Compound, Space group, Functional, Remark, Excess enthalpy over a mechanical mixture of Imm2 Hf2Ti2NbN5 and Imm2 Hf2Ti2NbC5 [meV per atom]
Hf2Ti2NbC2N3, Imm2, LDA, doubtful: it includes the strain energy of another functional's geometry, -51.14